Simulation summary

| formula | symmetry | case | functional | remark | result |
|---|---|---|---|---|---|
| β-Cr₂N | - | In substituting for Cr (In_{Cr}), on 1 of 18 sublattice sites | PBEsol | - | energy of substitution 3.16 eV |
| (001)-oriented In₆AuPd₅ surface | P2/m, #10 | t_film = 20.9 Å | optB88-vdW | doubtful: it includes the strain energy of another functional's geometry | surface formation energy 0.70 J/m2 |
| (100)-oriented LiRbSe surface | P4/nmm, #129 | t_film = 20.5 Å | SCAN | - | electron affinity (EA) 1.40 eV |
| Hf₃S₅Se | Cm, #8 | - | PET-MAD-S 1.6+D3(BJ) (machine-learned potential) | - | enthalpy of formation -1.84 eV per atom |
| Zr₂CuNaF₁₁ | P-1, #2 | neutral Na antisite on the Zr site (Na_{Zr}), periodic cell with 30 atoms | r²SCAN+rVV10 | - | total spin magnetic moment of the cell 3 μB; maximum local spin moment 1.242 μB |
| (100)-oriented Zn₃Ag₄ surface | I4/mmm, #139 | t_film = 4.6 Å | HISS | - | E_vac − EF 4.05 eV |
| (110)-oriented Ga₈Co₂Mn surface | Cmmm, #65 | t_film = 19.2 Å | PBEsol | - | net magnetization 0.16 μB/atom |
| rock-salt InTe | - | Se substituting for Te (Se_{Te}), on 1 of 16 sublattice sites | PBEsol | doubtful | energy of substitution -0.19 eV |